DFT results

formula & space group & theory & remark & result & experiment \\
\hline
PbSnMo$_2$S$_6$ & Pc & r²SCAN+rVV10, from the elastic constants & - & longitudinal sound velocity v$_l$ (polycrystalline average) 3.57 km s⁻¹; transverse elastic wave velocity v$_t$ of the polycrystalline material 1.86 km s⁻¹; Debye temperature θ$_D$ calculated from elastic constants 185 K & - \\
LaEuY$_3$N$_5$ & R3m & r2SCAN meta-GGA & the magnetic order is undecided & magnetic moment 0.00 Bohr magnetons per atom & - \\
NaMoF$_6$ & C2/m & r²SCAN+U & - & density 2.92 g/cm³; energy above the convex hull of competing phases -29 meV per atom & - \\
MgSiSe$_3$ & I$\bar{4}$2d & r²SCAN+rVV10 & - & magnetic moment 0.00 Bohr magnetons per atom & - \\
CsVF$_4$ & P4/mmm & r²SCAN+U & - & V/N 17.0 Å³/atom & - \\
CoGa2O4 & Fd-3m & r²SCAN+U & - & largest atom-resolved magnetic moment 2.52 μB; J$_s$ 0.00 T; energy of the lowest non-ferromagnetic order relative to the ferromagnetic state -8.9 meV per magnetic atom & - \\
MgHfS$_3$ & Fddd & r2SCAN meta-GGA & - & bulk modulus K 55 GPa & - \\
rock-salt calcium selenide & Fm$\bar{3}$m & HSE06 hybrid DFT & - & calculated minimum direct band gap 4.01 eV & smallest direct gap 4.9 eV (NaCl structure, 2 K, at X) \\
Sr$_2$Co$_2$O$_5$ & Pmmm & r2SCAN meta-GGA & - & magnetic moment 0.00 Bohr magnetons per atom & - \\
ι-Ce$_7$O$_{12}$ & - & r2SCAN meta-GGA & - & modulus of elasticity in shear 59 GPa; Young's modulus of elasticity 157 GPa & - \\
CsGaS$_2$-mC16 & - & HSE06 hybrid DFT & - & calculated minimum direct band gap 4.38 eV & - \\
L-antimony(III) oxyfluoride & Pnma & HSE06 hybrid DFT & - & calculated bandgap 4.22 eV & - \\